First-principles data

| Crystal | Space group | Theory | Theoretical bandgap energy [eV] |
|---|---|---|---|
| MgCr3VSe8 | R3m | hybrid DFT (HSE06) | 0.0 |